reaction Ni(dmap)2* → Ni(dmap)* + dmap* on Al/Ni-terminated NiAl(110) precovered with 11.0 H per nm², 1.64 nm² cell, dmap: 1-dimethylamino-2-propoxide; harmonic transition-state theory on RPBE//rev-vdW-DF2 (remark: the barrier may be far too high, as the path may not begin at the reactant's lowest pose; the saddle has no imaginary mode on a rigid slab; the surface itself rearranges; a lower path may have been missed; any barrier to entering the layer is left out; DFT didn't follow the whole path; may be too fast, as any rise to the separated fragments isn't counted); log10 of the reaction probability per collision from the gas (300 °C, if the layer doesn't block it) -11.5